{"formula": "B4Mo5V", "sg": "P4/m", "xc": "r2SCAN meta-GGA", "stiffness coefficient c11 [GPa]": 585, "stiffness coefficient c12 [GPa]": 164, "stiffness coefficient c13 [GPa]": 186, "stiffness coefficient c33 [GPa]": 557, "stiffness coefficient c44 [GPa]": 212, "stiffness coefficient c66 [GPa]": 174}
{"formula": "CaRhZnGe2", "sg": "I-4m2", "xc": "r2SCAN meta-GGA", "stiffness coefficient c11 [GPa]": 140, "stiffness coefficient c12 [GPa]": 50.8, "stiffness coefficient c13 [GPa]": 75.5, "stiffness coefficient c33 [GPa]": 149, "stiffness coefficient c44 [GPa]": 45.3, "stiffness coefficient c66 [GPa]": 26.2}
{"formula": "Si4W3Y2", "sg": "P21/c", "xc": "r2SCAN meta-GGA", "stiffness coefficient c11 [GPa]": 317, "stiffness coefficient c12 [GPa]": 124, "stiffness coefficient c13 [GPa]": 104, "stiffness coefficient c22 [GPa]": 306, "stiffness coefficient c23 [GPa]": 91.3, "stiffness coefficient c33 [GPa]": 326}
{"formula": "CoO2", "sg": "C2/m", "xc": "r2SCAN+U+rVV10", "stiffness coefficient c11 [GPa]": 363, "stiffness coefficient c12 [GPa]": 116, "stiffness coefficient c13 [GPa]": 22.9, "stiffness coefficient c22 [GPa]": 292, "stiffness coefficient c23 [GPa]": 19.6, "stiffness coefficient c33 [GPa]": 49.8}
{"formula": "Au3Bi2Sn2", "sg": "C2/m", "xc": "r2SCAN+rVV10", "stiffness coefficient c11 [GPa]": 122, "stiffness coefficient c12 [GPa]": 59.9, "stiffness coefficient c13 [GPa]": 58.9, "stiffness coefficient c22 [GPa]": 95.6, "stiffness coefficient c23 [GPa]": 56.1, "stiffness coefficient c33 [GPa]": 85.7}
{"formula": "SSc2Si", "sg": "Cmcm", "xc": "r2SCAN meta-GGA", "stiffness coefficient c44 [GPa]": 50.8, "stiffness coefficient c55 [GPa]": 112, "stiffness coefficient c66 [GPa]": 60.9}
{"formula": "Ti3VRh12", "sg": "P4/mmm", "xc": "r2SCAN meta-GGA", "stiffness coefficient c11 [GPa]": 396, "stiffness coefficient c12 [GPa]": 191, "stiffness coefficient c13 [GPa]": 189, "stiffness coefficient c33 [GPa]": 397, "stiffness coefficient c44 [GPa]": 188, "stiffness coefficient c66 [GPa]": 189}
{"formula": "BiMoO4", "sg": "Pnc2", "xc": "r2SCAN+U", "stiffness coefficient c44 [GPa]": 30.8, "stiffness coefficient c55 [GPa]": 24.6, "stiffness coefficient c66 [GPa]": 79.6}
{"formula": "La3Pd4Zn2", "sg": "C2/m", "xc": "r2SCAN meta-GGA", "stiffness coefficient c46 [GPa]": 2.8}
{"formula": "Ni8Pt2Si", "sg": "C2/m", "xc": "r2SCAN meta-GGA", "stiffness coefficient c44 [GPa]": 111, "stiffness coefficient c55 [GPa]": 57.1, "stiffness coefficient c66 [GPa]": 116, "stiffness coefficient c15 [GPa]": -28.4, "stiffness coefficient c25 [GPa]": -2.4, "stiffness coefficient c35 [GPa]": 27.1}
{"formula": "Al2CoMnRh2Ti2", "sg": "P-4m2", "xc": "r2SCAN meta-GGA", "stiffness coefficient c11 [GPa]": 288, "stiffness coefficient c12 [GPa]": 58.8, "stiffness coefficient c13 [GPa]": 119, "stiffness coefficient c33 [GPa]": 173, "stiffness coefficient c44 [GPa]": 116, "stiffness coefficient c66 [GPa]": 54.8}
{"formula": "GaIr4Mn3", "sg": "Pmmm", "xc": "r2SCAN meta-GGA", "stiffness coefficient c11 [GPa]": 335, "stiffness coefficient c12 [GPa]": 188, "stiffness coefficient c13 [GPa]": 188, "stiffness coefficient c22 [GPa]": 394, "stiffness coefficient c23 [GPa]": 117, "stiffness coefficient c33 [GPa]": 391}
{"formula": "GeSe4Y2", "sg": "Fd-3m", "xc": "r2SCAN+rVV10", "stiffness coefficient c11 [GPa]": 64.8, "stiffness coefficient c12 [GPa]": 45.5, "stiffness coefficient c44 [GPa]": 8.7}
{"formula": "GaLa4Rh2", "sg": "Cc", "xc": "r2SCAN meta-GGA", "stiffness coefficient c11 [GPa]": 72.4, "stiffness coefficient c12 [GPa]": 40.0, "stiffness coefficient c13 [GPa]": 37.8, "stiffness coefficient c22 [GPa]": 76.1, "stiffness coefficient c23 [GPa]": 37.7, "stiffness coefficient c33 [GPa]": 77.1}
{"formula": "Au3C2O8", "sg": "P21/c", "xc": "r2SCAN meta-GGA", "stiffness coefficient c46 [GPa]": 9.0}
{"formula": "BaCu3Pt2", "sg": "P6/mmm", "xc": "r2SCAN meta-GGA", "stiffness coefficient c11 [GPa]": 141, "stiffness coefficient c12 [GPa]": 78.4, "stiffness coefficient c13 [GPa]": 93.6, "stiffness coefficient c33 [GPa]": 219, "stiffness coefficient c44 [GPa]": 55.1}
{"formula": "As2BaF22Xe5", "sg": "Fmmm", "xc": "r2SCAN meta-GGA", "stiffness coefficient c11 [GPa]": 19.5, "stiffness coefficient c12 [GPa]": 15.3, "stiffness coefficient c13 [GPa]": 13.9, "stiffness coefficient c22 [GPa]": 27.8, "stiffness coefficient c23 [GPa]": 12.4, "stiffness coefficient c33 [GPa]": 36.6}
{"formula": "Cd3AsCl3", "sg": "Pnma", "xc": "r2SCAN+rVV10", "stiffness coefficient c11 [GPa]": 52.8, "stiffness coefficient c12 [GPa]": 32.9, "stiffness coefficient c13 [GPa]": 26.5, "stiffness coefficient c22 [GPa]": 50.6, "stiffness coefficient c23 [GPa]": 26.5, "stiffness coefficient c33 [GPa]": 53.4}
{"formula": "HfAu4Zn", "sg": "C2/m", "xc": "r2SCAN meta-GGA", "stiffness coefficient c46 [GPa]": -4.4}
{"formula": "GaSbS3", "sg": "Pnma", "xc": "r2SCAN+rVV10", "stiffness coefficient c44 [GPa]": 9.9, "stiffness coefficient c55 [GPa]": 6.8, "stiffness coefficient c66 [GPa]": 38.1}
{"formula": "NdRuSi2", "sg": "P21/m", "xc": "r2SCAN meta-GGA", "stiffness coefficient c11 [GPa]": 248, "stiffness coefficient c12 [GPa]": 107, "stiffness coefficient c13 [GPa]": 73.0, "stiffness coefficient c22 [GPa]": 181, "stiffness coefficient c23 [GPa]": 85.8, "stiffness coefficient c33 [GPa]": 247}
{"formula": "La3O7Ti2", "sg": "Fmmm", "xc": "r2SCAN+U", "stiffness coefficient c44 [GPa]": 55.4, "stiffness coefficient c55 [GPa]": 10.5, "stiffness coefficient c66 [GPa]": 54.2}
{"formula": "monoclinic aluminum niobate", "xc": "r2SCAN meta-GGA", "stiffness coefficient c44 [GPa]": 69.2, "stiffness coefficient c55 [GPa]": 73.9, "stiffness coefficient c66 [GPa]": 64.0, "stiffness coefficient c15 [GPa]": -3.1, "stiffness coefficient c25 [GPa]": -13.7, "stiffness coefficient c35 [GPa]": 3.1}
{"formula": "AuLaPt", "sg": "C2/m", "xc": "r2SCAN meta-GGA", "stiffness coefficient c11 [GPa]": 129, "stiffness coefficient c12 [GPa]": 84.2, "stiffness coefficient c13 [GPa]": 89.3, "stiffness coefficient c22 [GPa]": 137, "stiffness coefficient c23 [GPa]": 102, "stiffness coefficient c33 [GPa]": 113}
{"formula": "CaMoN2O", "sg": "P1", "xc": "r2SCAN meta-GGA", "stiffness coefficient c44 [GPa]": 64.3, "stiffness coefficient c55 [GPa]": 61.1, "stiffness coefficient c66 [GPa]": 83.8, "stiffness coefficient c14 [GPa]": -6.2, "stiffness coefficient c15 [GPa]": -15.3, "stiffness coefficient c16 [GPa]": -3.0}
{"formula": "CaGe2Sr", "sg": "Pmc21", "xc": "r2SCAN meta-GGA", "stiffness coefficient c11 [GPa]": 103, "stiffness coefficient c12 [GPa]": 22.8, "stiffness coefficient c13 [GPa]": 26.4, "stiffness coefficient c22 [GPa]": 78.6, "stiffness coefficient c23 [GPa]": 27.3, "stiffness coefficient c33 [GPa]": 85.9}
{"formula": "hexagonal cobalt(II) oxide", "xc": "r2SCAN+U", "stiffness coefficient c11 [GPa]": 193, "stiffness coefficient c12 [GPa]": 125, "stiffness coefficient c13 [GPa]": 113, "stiffness coefficient c33 [GPa]": 213, "stiffness coefficient c44 [GPa]": 30.0}
{"formula": "Mn2FeSn", "sg": "Imm2", "xc": "r2SCAN meta-GGA", "stiffness coefficient c11 [GPa]": 102, "stiffness coefficient c12 [GPa]": 68.5, "stiffness coefficient c13 [GPa]": 89.3, "stiffness coefficient c22 [GPa]": 159, "stiffness coefficient c23 [GPa]": 72.9, "stiffness coefficient c33 [GPa]": 123}
{"formula": "Au4In7Sr3", "sg": "C2/m", "xc": "r2SCAN meta-GGA", "stiffness coefficient c46 [GPa]": -0.2}
{"formula": "RhSe2Y3", "sg": "Immm", "xc": "r2SCAN meta-GGA", "stiffness coefficient c44 [GPa]": 32.5, "stiffness coefficient c55 [GPa]": 49.7, "stiffness coefficient c66 [GPa]": 31.6}
{"formula": "BiCuS", "sg": "P1", "xc": "r2SCAN meta-GGA", "stiffness coefficient c44 [GPa]": 3.8, "stiffness coefficient c55 [GPa]": 15.1, "stiffness coefficient c66 [GPa]": 5.8, "stiffness coefficient c14 [GPa]": 4.7, "stiffness coefficient c15 [GPa]": -1.6, "stiffness coefficient c16 [GPa]": -3.4}
{"formula": "CrN2", "sg": "P-6m2", "xc": "r2SCAN meta-GGA", "stiffness coefficient c11 [GPa]": 556, "stiffness coefficient c12 [GPa]": 169, "stiffness coefficient c13 [GPa]": 149, "stiffness coefficient c33 [GPa]": 1240, "stiffness coefficient c44 [GPa]": 253}